Calculated properties

[DFT-r2SCAN] Th3(BO3)4 in #220: bulk modulus = 98 GPa
[DFT-r2SCAN] CaZnSi2O6 clinopyroxene: density = 3.85 g/cm³, energy above competing phases = 10 meV/atom, cohesive energy = 5.87 eV/atom
[G0W0 from r²SCAN] caesium tetrafluoroaluminate in #127: least direct gap by G0W0 from r2SCAN = 12.34 eV, excess of the least direct gap over the band gap by G0W0 from r2SCAN = 0.21 eV
[DFT-r2SCAN] Ti14Nb5O4N17 in #2: volume = 10.2 Å³ per atom
[DFT-r2SCAN] Hf-Au compound HfAu2 in #139 (remark: the magnetic order is undecided): largest atomic moment = 0.09 μB, magnetisation = 0.04 T, size of the spin polarisation at Fermi level = 27 %, lead of parallel spins over the best other order = 4 meV per magnetic atom
[the study of doping limits (r²SCAN+rVV10, against HSE06's band edges)] cesium platinum telluride Cs2PtTe2 in #12: p-type doping limit above the valence-band top = -1.07 eV, n-type doping limit below the conduction-band bottom = 0.05 eV
[DFT-r2SCAN] FeCr2O4 in I41/amd, (110) surface (remark: may be polar): surface energy = 1.44 J/m²
[DFT-r2SCAN] La-Ni-Ru compound LaNi4Ru in #65: largest atomic moment = 1.12 μB, magnetisation = 0.41 T, size of the spin polarisation at Fermi level = 41 %, lead of parallel spins over the best other order = 26 meV per magnetic atom
[DFT-r2SCAN] La3N4H3 in #225: density = 5.36 g/cm³, energy above competing phases = 43 meV/atom, cohesive energy = 4.81 eV/atom
[r²SCAN+rVV10] vanadyl arsenate in #14: net moment = 0.00 μB per atom
[r²SCAN+rVV10] MoIn16Al15Sb31Te in #8: calculated band gap = 0.40 eV
[OFR2] Mo9Zn7Al20 in C2/m: energy of formation = -0.29 eV per atom
[r²SCAN+rVV10] Cs3CuWSeS4 in P21/m: shear modulus = 5 GPa, Young's modulus = 13 GPa
[DFT-r2SCAN] δ3-molybdenum mononitride: net moment = 0.00 μB per atom
[DFT-r2SCAN] Sc3HfOs8 in P3m1: energy of formation = -0.42 eV per atom
[DFT-r2SCAN] Ti3Ge2N2 in #194: volume = 12.6 Å³ per atom
[DFT-r2SCAN] Y2ScTiGe2 in Cmcm: largest atomic moment = 1.26 μB, magnetisation = 0.26 T, size of the spin polarisation at Fermi level = 48 %, lead of parallel spins over the best other order = 76 meV per magnetic atom
[DFT-r2SCAN] HfCr2 in Fd-3m: largest atomic moment = 2.03 μB, magnetisation = 0.00 T, size of the spin polarisation at Fermi level = 0.00 %
[HSE06 (on a learned potential's structures, which DFT didn't relax again where its forces were small, with any size correction from that potential's own relaxations, and in HSE06's lattice)] Cs3K(SO4)Te in #11: migration barrier for interstitial Cu along the easiest path, by HSE06 = 0.29 eV
[r²SCAN+U+rVV10] strontium vanadium fluoride SrV2F12 in #15: shear modulus = 9 GPa, Young's modulus = 22 GPa
[DFT-r2SCAN] BaLaPd6 in P4/mmm: volume = 19.3 Å³ per atom
[DFT-r2SCAN] yttrium nickel sulfide Y4NiS3 in #13, (121) surface, no spin: surface energy = 0.82 J/m²
[DFT-r2SCAN] Ta13Sn2C12 in R-3m: net moment = 0.00 μB per atom
[DFT-r2SCAN] (110)-oriented CuAl3PN5 surface in #113: surface energy = 2.35 J/m²